Simulation summary

At the RPBE//rev-vdW-DF2 level, the reaction Rh(EtCp)(cod)* → Rh(cyclo[C(CHCH3)CHCHCHCH])(cod)* + H* on Rh(211) (cod: 1,5-cyclooctadiene) (remark: an adsorbate's ring lies on the surface, and has nearly left its metal; the reactant is unbound in this method, so this means little) shows an Ea from the adsorbed reactant of 0.72 eV.
At the optB88-vdW//rev-vdW-DF2 level, the reaction CHCHCCHCO* → CHCHCCHC* + O* on Ir(100) (remark: the same calculation in rev-vdW-DF2 missed its lab check) shows an Ea from the adsorbed reactant of 1.10 eV.
At the RPBE//rev-vdW-DF2 level, the splitting of adsorbed CO into adsorbed carbon and oxygen atoms on the molybdenum (110) surface already carrying 10.7 fluorine atoms per square nanometer (supercell area of 1.12 nm²) (remark: the layer rearranges into a higher form than its reference, and a lower one may exist; the layer has a lower arrangement that the search missed) shows an Ea from the adsorbed reactant of 1.64 eV.
At the rev-vdW-DF2 level, the surface reaction CH₃CH₂I_ads → C₂H₅_ads + I_ads on Ru(0001) with 4.9 × 10¹⁴ cm⁻² of preadsorbed I (supercell area of 1.02 nm²) (remark: this method missed its lab check on clean surfaces' barriers; further bonds break past the saddle) shows an Ea from the adsorbed reactant of 0.25 eV, an ETS − E(separately adsorbed products) of 0.87 eV and a ΔEa,app (covered − clean), with gas-phase reference states of 0.86 eV.
At the r2SCAN+rVV10//rev-vdW-DF2 level, the splitting of adsorbed MoOCl₄ into adsorbed MoOCl₃ and one Cl adatom on the Si-terminated (112) face of tetragonal MoSi₂ precovered with chlorine at an areal density of 6.5 atoms/nm² (supercell area of 1.24 nm²) (remark: the same calculation in rev-vdW-DF2 missed its lab check on clean surfaces' barriers; the surface itself rearranges; the layer rearranges into a higher form than its reference, and a lower one may exist; an adsorbed state may be short-lived; the saddle has no imaginary mode on a rigid slab; may include a further rebuilding of the surface) shows an Ea from the adsorbed reactant of 0.63 eV.
According to r2SCAN+rVV10//rev-vdW-DF2, the reaction Cu(dmap)2* → Cu(CH3N(CH3)CH2C(CH3)O)(dmap)* + H* on Al-terminated θ-CuAl2(001) precovered with 2.7 C2H5 per nm² (1.83 nm² cell, dmap: 1-dimethylamino-2-propoxide) (remark: the same calculation in rev-vdW-DF2 missed its lab check on clean surfaces' barriers; the surface itself rearranges; an adsorbed state may be short-lived; further bonds break past the saddle) has an Ea from the adsorbed reactant of 1.96 eV.
According to optB88-vdW//rev-vdW-DF2, the H-loss step SiHN(C(CH₃)(NCH₃))(CH₃)* → SiN(C(CH₃)(NCH₃))(CH₃)* + H* on the mixed Ni/Si-terminated NiSi(010) slab (axes b < a < c) (remark: the same calculation in rev-vdW-DF2 missed its lab check) has an Ea from the adsorbed reactant of 0.65 eV.
At the optB88-vdW//rev-vdW-DF2 level, N(CH₃)₂* dissociation to CH₃NCH₂* + H* at the (111) surface of platinum (remark: the same calculation in rev-vdW-DF2 missed its lab check) shows an Ea from the adsorbed reactant of 0.42 eV.
At the r2SCAN+rVV10//rev-vdW-DF2 level, the reaction hfac* → CF2C(O)CHC(CF3)O* + F* on Al/Cu-terminated η2-CuAl(001) (axes b < c < a) (hfac: hexafluoroacetylacetonate) (remark: the same calculation in rev-vdW-DF2 missed its lab check; the top lies below the separated reactants or products) shows an Ea from the adsorbed reactant of -0.02 eV.
According to rev-vdW-DF2, Ni(CH₂CHCH₂)₂* → Ni(CH₂CHCH₂)(CH₂CCH₂)* + H* on the Ni-terminated (100) surface of δ-Ni₂Si (b < a < c setting) with 2.9 N(CH₃)₂/nm² preadsorbed (supercell area of 1.05 nm²) (remark: this method missed its lab check on clean surfaces' barriers; the layer rearranges into a higher form than its reference, and a lower one may exist; an adsorbed state may be short-lived) has an Ea from the adsorbed reactant of 0.88 eV.
According to r2SCAN+rVV10//rev-vdW-DF2, bond scission in RuF₅* yielding RuF₄* + F* on Al-terminated RuAl(100) after adsorption of an additional 14.9 Al atoms nm⁻² (supercell area of 1.07 nm²) (remark: the same calculation in rev-vdW-DF2 missed its lab check on clean surfaces' barriers; the surface itself rearranges; it may split as it lands; the layer is metastable; further bonds break past the saddle) has an Ea from the adsorbed reactant of 0.01 eV.